Calculations on orthorhombic Al<sub>5</sub>Ta<sub>2</sub>Ge<sub>5</sub> (Cmcm, orthorhombic) with r2SCAN meta-GGA yield an electrons per atom (filled shells, Ta 5d) of 4.3, a band centre from the Fermi level (filled shells, Ta 5d) of -2.87 eV, an electrons per atom (filled shells, Al 3p) of 1.8, a band centre from the Fermi level (filled shells, Al 3p) of -4.75 eV, an electrons per atom (filled shells, Ge 4s) of 1.3 and a band centre from the Fermi level (filled shells, Ge 4s) of -8.84 eV.